First-principles data

[LAK on r2SCAN geometries] low-density a-InGaZnO4 (ρ = 5.24 g/cm³), H atom (neighbours Zn at 1.77 Å (which has 4 O), In at 2.38 Å (5 O); nearest O at 2.29 and 2.43 Å) with the most spin in its sphere at interstitial H (charge 0; as H on metal; nearest metals Zn at 1.8 Å, In at 2.4 Å, Zn at 2.6 Å, In at 2.7 Å and Zn at 2.8 Å) (remark: a learned potential made the glass; the structure isn't a minimum in HSE06; this form is never the stable one in HSE06): Fermi contact term of the ¹H hyperfine interaction = 810 MHz, ¹H hyperfine coupling tensor principal component (smallest in magnitude) = 806 MHz, ¹H A-tensor principal value (middle by absolute value) = 809 MHz, largest-magnitude principal value of the ¹H hyperfine tensor = 816 MHz
[harmonic transition-state theory on RPBE//rev-vdW-DF2] H-transfer step from adsorbed CH3CCCCH to the Mo(110) surface, CH3CCCCH* → CH2CCCCH* + H*: log₁₀ of the forward rate constant kf (s⁻¹) at 200 °C = 6.4, log₁₀ of the forward rate constant kf (s⁻¹) at 300 °C = 7.6, log₁₀ of the forward rate constant kf (s⁻¹) at 400 °C = 8.4, log10 of the reverse reaction rate per site in s⁻¹ at unit coverages and 300 °C = 7.8, log10 of the reaction probability per gas-surface collision at 300 °C = 0.0
[transition-state theory on ωB97M-V//r2SCAN+rVV10] amorphous HfO2 with 6.7 OH/nm², reaction O-H* + HfCp(NMe2)3 → O-Hf(C5H5)(NMe2)2* + HNMe2 (HfCp(NMe2)3 = (cyclopentadienyl)tris(dimethylamido)hafnium) at a full inhibitor layer of hexanethiol (bound by HexSH + OH* → C6H13S* + H2O; 4.2 per nm²), less one molecule per cell,, surface cell area 1.19 nm², p = 10 Pa (remark: not checked against measurements; a surface atom is drawn up, over an unknown barrier; an unconfirmed saddle; one patch of a glass that a learned potential made; with estimated vibrations): log10 of the net turnover frequency in s⁻¹ at 150 °C, neglecting competing reactions = -18.6, log10 of the net turnover frequency in s⁻¹ at 250 °C, neglecting competing reactions = -16.4, log10 of the net turnover frequency in s⁻¹ at 350 °C, neglecting competing reactions = -14.9
[transition-state theory on optB88-vdW//r2SCAN+rVV10 (no better than guessing on published processes)] clean Ru(0001) compared with amorphous Al2O3 with an OH density of 7.2 nm⁻², initial uptake of trimethylaluminium after the inhibitor aniline (100 Pa; a full layer wherever it stays), precursor pressure at the surface 10 Pa (remark: r2SCAN+rVV10 missed its lab check on sticking probabilities; first steps on ideal surfaces, not a film's selectivity; one patch of a glass that a learned potential made; the slab has a lower form; this approach missed its lab check on selectivity; uptake on Ru(0001) may be too high): log10 of the ratio of the uptake rate on Ru(0001) to that on Al2O3 at 150 °C = 0.0
[B3LYP-D4/C-PCM with no outer waters] aqueous [TiO(C2H3O2)2(H2O)2], distorted pentagonal bipyramidal, singlet, ligand bound by 4 carboxyl O; ligand, in any protonation state: acetate: distance from the most positive H to its bonded O atom = 0.972 Å, zero-point vibrational energy (ZPVE) = 404.5 kJ/mol, number of atoms coordinated to Ti = 7
[optB88-vdW//r2SCAN+rVV10] bare Ru(0001), reaction HfCp(NMe2)3 → Hf(C5H5)(NMe2)2* + NMe2* (HfCp(NMe2)3 = (cyclopentadienyl)tris(dimethylamido)hafnium) at a full inhibitor layer of methanesulfonic acid (bound by MeSO3H → CH3SO3* + ½ H2; 5.7 per nm²), less one molecule per cell,, 1.57 nm² cell (remark: not checked against measurements; a structure isn't fully relaxed; from a constrained structure, not a true saddle; the inhibitors move aside, over an unknown barrier): saddle-point energy relative to the isolated reactants = 2.82 eV, activation energy from the adsorbed state = 3.69 eV, shift of the transition-state energy by the inhibitor, inhibited less uninhibited surface, each at its best site = 4.52 eV
[LAK] B2 AgLi (remark: not checked against measurements): specific Sharvin conductance, (001) plane = 0.787 ×10¹⁵ S/m², specific Sharvin conductance, (110) plane = 0.760 ×10¹⁵ S/m², specific Sharvin conductance, (111) plane = 0.822 ×10¹⁵ S/m², mean ballistic G/A, averaged over all planes = 0.788 ×10¹⁵ S/m²
[r2SCAN] a-InGaZnO (In:Ga:Zn = 2:3:1), Ga atom (bonded to 4 O; 3.32 Å from the defect) at interstitial H (charge +1; as a hydroxyl; nearest metals In at 2.7 Å, In at 2.8 Å, In at 2.9 Å, In at 2.9 Å and In at 3.0 Å) (remark: not checked against measurements; a learned potential made the glass; without the cell's charged background, about 0.2 eV higher per unit of positive charge; with the core hole its sign may differ): Ga 1s binding energy shift in the initial-state approximation, relative to the Ga mean in the pristine film = -0.03 eV, initial-state chemical shift of the Ga 1s XPS binding energy from the same atom's defect-free value = 0.09 eV
[ωB97M-V/C-PCM//B3LYP-D4] HF-induced Si–Si bond scission in the silicon model cluster Si(SiH3)2(OH)–SiH3 in the aqueous phase, 6 additional explicit water molecules, 1 M etchant, associative mechanism (remark: this method missed its lab check; the change with temperature is unreliable): lg(k/s⁻¹) per bond from Eyring theory at 80 °C and c(etchant) = 1 mol/L = -4.5
[HSE06 ΔSCF on r2SCAN+rVV10 geometries] dehydrated a-SiO2 (strained, exposed Si sites, 1.4 free OH nm⁻²), C atom (in C2H5O; bonded to 3 H and C) of reacted Si(OEt)4 (split into C6H15O3Si (on O) and C2H5O (on Si)), coverage = 0.69/nm2 (remark: its lab check passed, but had no case like this; one small patch, and a learned potential made the glass; the surface is metastable, as it has a lower form; other products may be lower): binding energy Eb of the carbon 1s level with respect to the vacuum level of the surface without adsorbates (calibrated to one measured line) = 290.64 eV
[HSE06 on r2SCAN+rVV10 geometries] HfO2 in the tetragonal P42/nmc structure with Nb replacing 3.12% of the cations and N replacing 1.56% of the anions, stress-free, Hf31NbO63N SQS supercell, one configuration (remark: not checked against measurements): ΔE_HOMO relative to the polar Pca2_1 phase, aligned at the anions = -0.07 eV, ΔE_CBM vs polar Pca21 phase (anion alignment) = 0.20 eV
[ωB97X-D3(BJ)] gaseous BH2(AsH3), name: (arsine)dihydridoboron (remark: the neutral has a lower form): centre-to-ligand B–H distance = 1.191 Å, B–As interatomic distance = 1.963 Å, angle subtended at B by As and H = 115 °, H-B-H bond angle = 129 °